Simulation summary

Task: estimate the DFT (LDA) result for SnSTe in P63mc.
Answer: density of states within about 0.2 eV of the Fermi level 0.326 states/eV per atom

Task: estimate the DFT (r2SCAN) result for ScHfRuPt in F-43m.
Answer: density 12.53 g/cm³, mean distance to the nearest neighbour 2.818 Å, lattice constant a 6.507 Å and mean distance from the Pt site to its 8 nearest neighbours 2.818 Å